Q: What does GGA-PBE give for Ga$_2$Al$_2$P$_3$As in Cm?
A: The mean distance from Ga to its 4 nearest neighbours is 2.414 Å.

Q: What does PET-OMat-S+D3(BJ) (machine-learned potential) give for Ta2Mo2O11 in R-3m?
A: The volume is 16 Å³ per atom.

Task: estimate the HSE result for neutral v$_\text{N}$ (site 3 of 3) in Ga$_5$AlN$_5$P in R3 (24 atoms per supercell) (remark: doubtful: the moment doesn't fit the electron count, so bands are partly filled on this k-mesh).
Answer: calculated widest gap near the Fermi level 2.003 eV, calculated gap between filled and empty levels 0.000 eV, net spin moment of the cell 0.744 μB and largest spin moment on one atom 0.110 μB

Task: estimate the GGA-PBE result for neutral v$_\text{Zn}$ (site 1 of 3) in MgZn$_5$O$_6$ in R3 (24 atoms per supercell).
Answer: net spin moment of the cell 1.922 μB and largest spin moment on one atom 0.340 μB